First-principles data

formula; system; functional; remark; electron energy at the peak of the ionization cross section [eV]
gaseous C2Cl4; name: tetrachloroethylene; binary-encounter-Bethe (BEB) theory on G0W0 levels//ωB97X-D3(BJ); not checked against measurements; 71
gaseous BaF; name: barium monofluoride; binary-encounter-Bethe (BEB) theory on G0W0 levels//ωB97X-D3(BJ); "not checked against measurements; too low, as an outer core shell is left out"; 34
gaseous PhPO3H2; name: phenylphosphonic acid; binary-encounter-Bethe (BEB) theory on G0W0 levels//ωB97X-D3(BJ); not checked against measurements; 80
gaseous PEt3; name: triethylphosphine; binary-encounter-Bethe (BEB) theory on G0W0 levels//ωB97X-D3(BJ); not checked against measurements; 68
gaseous SiCl3(dmp); name: trichloro(3-dimethylaminopropyl)silane; binary-encounter-Bethe (BEB) theory on G0W0 levels//ωB97X-D3(BJ); not checked against measurements; 71
gaseous SbEt; name: ethylantimony; binary-encounter-Bethe (BEB) theory on G0W0 levels//ωB97X-D3(BJ); not checked against measurements; 59
gaseous SiCl2(NMe3); name: dichloro(trimethylamine)silicon; binary-encounter-Bethe (BEB) theory on G0W0 levels//ωB97X-D3(BJ); not checked against measurements; 68
gaseous AlMe(tBu); name: (tert-butyl)(methyl)aluminium; binary-encounter-Bethe (BEB) theory on G0W0 levels//ωB97X-D3(BJ); not checked against measurements; 66
gaseous AlMe2(vinyl); name: dimethyl(vinyl)aluminium; binary-encounter-Bethe (BEB) theory on G0W0 levels//ωB97X-D3(BJ); not checked against measurements; 67
gaseous Si(O)Me2; name: dimethyloxosilicon; binary-encounter-Bethe (BEB) theory on G0W0 levels//ωB97X-D3(BJ); not checked against measurements; 75
gaseous SnF4(NMe3); name: tetrafluoro(trimethylamine)tin; binary-encounter-Bethe (BEB) theory on G0W0 levels//ωB97X-D3(BJ); not checked against measurements; 94
gaseous ZnEt2(OH2); name: aquadiethylzinc; binary-encounter-Bethe (BEB) theory on G0W0 levels//ωB97X-D3(BJ); not checked against measurements; 79
gaseous ClO2; name: chlorine dioxide; binary-encounter-Bethe (BEB) theory on G0W0 levels//ωB97X-D3(BJ); not checked against measurements; 93
gaseous AsOBr; name: bromooxoarsenic; binary-encounter-Bethe (BEB) theory on G0W0 levels//ωB97X-D3(BJ); not checked against measurements; 69
gaseous POF; name: fluorooxophosphorus; binary-encounter-Bethe (BEB) theory on G0W0 levels//ωB97X-D3(BJ); not checked against measurements; 95
gaseous cyclopentanone; -; binary-encounter-Bethe (BEB) theory on G0W0 levels//ωB97X-D3(BJ); not checked against measurements; 78